Computed values

Compound, Space group, Case, Method, Remark, Result
Pt2Ni3, Pm, -, MS1, -, magnetic moment 0.68 Bohr magnetons per atom
tetragonal BaPd₂SbSn, P4/nmm, -, DFT (r2SCAN), -, unit cell dimension a 4.713 Å; c lattice constant 10.96 Å; ρ 8.056 g/cm³; average nearest-neighbor distance 2.893 Å; shortest interatomic distance 2.715 Å
GaInTe, -, "(112̄0)-oriented slab, around 8 angstroms thick, outermost indium swapped out for scandium", DFT (PBEsol), -, work function Φ 4.59 eV
TaNi7As2, I4/mmm, "(100) surface, 5.5 Å film", DFT (r2SCAN), -, theoretical bandgap energy 0.00 eV
hexagonal BaGaZn, P6₃/mmc, "V_Ga× center, 24-atom host supercell, chemical potentials taken from the elemental phases", PET-OMAD-S (machine-learned potential), -, E_f 0.96 eV
Fe8NiGa3, C2, far pair, hybrid DFT (HSE06), doubtful: it includes the strain energy of another functional's geometry, pair association energy (negative favors association) 0.011 eV
ZrTi2PdSi4, Pm, -, SevenNet-0 (machine-learned potential), -, G_VRH 43.49 GPa; polycrystalline Young's modulus (Hill) 117.1 GPa; VRH Poisson's ratio 0.346
AgAl7, R-3m, "(11-20) surface, 7.2 Å film", HSEsol, -, work function Φ 4.06 eV
monoclinic MoNbSe₂Te₂, Cm, "two-dimensional crystal, 1L nanosheet", rev-vdW-DF2, -, energy of cleavage 0.46 J/m²
Ta4Nb3N7, P-6m2, -, MACE-MPA-0 (machine-learned potential), -, elastic stiffness constant C44 122.7 GPa; VRH Poisson's ratio 0.312
Ta2WGe3Si3, C2, "(001) surface, 6.6 Å film", PET-MAD-S 1.6 (machine-learned potential), -, surface formation energy 1.91 J/m²
hexagonal CrV₅, P6₃/mmc, -, r2SCAN+rVV10, -, enthalpy of formation 0.09 eV per atom